Simulation summary

a-SiO2 surface with an areal OH density of 4.1 × 10¹⁴ cm⁻², reaction (O)2ZrCl2* + H2O → (O)2ZrCl(OH)* + HCl (co-reactant's ligand exchange; following O-H* + ZrCl4 → O-ZrCl3* + HCl and then O-H* + O-ZrCl3* → (O)2ZrCl2* + HCl; the grafted Zr is bonded to two O and one OH of the surface), 1.45 nm² surface cell by HSE06-D3(BJ)//r2SCAN+rVV10 (remark: r2SCAN+rVV10 missed its lab check on barriers; one patch of a glass that a learned potential made) → transition-state energy above the adsorbed reactants 0.97 eV, TS energy relative to isolated reactants -0.07 eV, reverse barrier from the adsorbed products 0.02 eV, overall barrier for reaction and desorption, taken as the largest uphill energy difference from any earlier to any later state 1.46 eV
uncovered (10-10) surface of hexagonal wurtzite-type ZnO, ordered monolayer of the carboxylic acid C5H10O2 (R-COOH → RCOO* + H*, R = butyl, H* on a surface anion), 3.98 molecules/nm², 2 per cell by optB88-vdW on rev-vdW-DF2 geometries (remark: not checked against measurements) → monolayer formation energy per molecule from the uncoated substrate and the vapor (negative values favorable) -2.60 eV
gas-phase ion-pair formation e⁻ + Cr(CO)5(NCMe) → Cr(CO)4(NCMe)⁻ (rearranged) + CO⁺ + e⁻, NCMe: acetonitrile by ωB97M-V//ωB97X-D3(BJ) (remark: not checked against measurements) → thermodynamic threshold energy at 0 K 14.55 eV
Ni3Si (nickel silicide) (space group #221), dissolved Al, rich limits from the elemental reference phases or the onset of spontaneous vacancy formation, neglecting secondary compound phases by RPBE on r2SCAN geometries (remark: not checked against measurements; a lower, disordered structure isn't counted; this route is in doubt) → Q_int (equilibrium, Ni-rich, from the most stable site) 5.15 eV, Q_int (equilibrium, Si-rich, from the most stable site) 4.46 eV